formula & space group & system & functional & average volume per atom [Å³ per atom] \\
\hline
HfTaMoC3 & P-3m1 & at 5 GPa & MACE-MPA-0 (machine-learned potential) & 11.3 \\